Computed values

| Crystal | Symmetry | Method | Lattice constant a [Å] | Lattice parameter b [Å] | Lattice parameter c [Å] | Theoretical density [g/cm3] | Average distance from each atom to its closest neighbor [Å] | Lattice angle β of the conventional cell [deg] |
|---|---|---|---|---|---|---|---|---|
| monoclinic Ca2Au2Ga3Al | Cm | r²SCAN | 10.33 | 4.464 | 6.806 | 7.518 | 2.730 | 90.42 |
| monoclinic MoIrCo | P2_1/m | GGA-PBEsol | 4.592 | 4.214 | 4.651 | 14.69 | 2.556 | 119.3 |